- Mg₃Rh₄Sn in P4/mmm: DFT (r2SCAN) mean Bader basin volume (Mg) 5.1 Å³, mean Bader basin volume (Rh) 22.3 Å³, mean Bader basin volume (Sn) 16.1 Å³
- Mg3RuIr2Sn3 in P-62m: DFT (r2SCAN) energy of formation -0.32 eV per atom
- BaPd₂Sb₂ in P4/nmm: DFT (r2SCAN) reflectance (450 nm) 27 %, reflectance (550 nm) 41 %, reflectance (633 nm) 57 %, reflectance (650 nm) 57 %
- YZnInTe₃ in Cmcm: r2SCAN+rVV10 electron density of states mass 1.2 m_e, effective density of conduction states at 300 K 3.5e+19 per cm³, distance to the next conduction band 0.20 eV, hole mass 0.45 m_e, hole density of states mass 0.77 m_e, effective density of valence states at 300 K 1.7e+19 per cm³
- Ca₅Cu₃ in P4/mmm: DFT (r2SCAN) absorption of a small sphere in water (400 to 700 nm) 51 μm²/μm³, absorption of a small sphere in water (700 to 1350 nm) 6.1 μm²/μm³
- NiCr3(OH)6Cl2 in R-3m: r2SCAN+U energy above hull 59 meV/atom, density 3.18 g/cm³
- ScMnRhSi₂ in I4̄m2: DFT (r2SCAN) plasma frequency 2.49 eV, rms Fermi velocity 3.31 ×10⁵ m/s, resistivity times mean free path 28.0 ×10⁻¹⁶ Ω m², lowest plasma frequency 2.38 eV, highest plasma frequency 2.69 eV, resistivity times mean free path along best axis 23.0 ×10⁻¹⁶ Ω m²
- Fr2LiAsS4 in Cmc21: r2SCAN+rVV10 volume 30.5 Å³ per atom